Calculated properties

Q: What does HSE06 at r2SCAN's lattice give for a vacancy of Cd next to interstitial H in zinc-blende CdTe (space group F-43m) (charge -1, C3v symmetry)?
A: The bond length H-Te (at the defect, 64-site cell, one k-point) is 1.664 Å.